DFT results

Within r²SCAN+rVV10, Tl₂MgS₂ (thallium magnesium sulfide) in Ibam is found to have an enthalpy of formation of -0.81 eV per atom. HfCuSi in Pnma was studied in r2SCAN, where its enthalpy of formation equals -0.64 eV per atom. Ca₃Al₂Ge₂ (calcium aluminum germanide) in Immm was studied in PBE, where its enthalpy of formation equals -0.53 eV per atom. Within r2SCAN, CuMo₆S₈ (copper molybdenum sulfide) in P1 is found to have an enthalpy of formation of -0.74 eV per atom.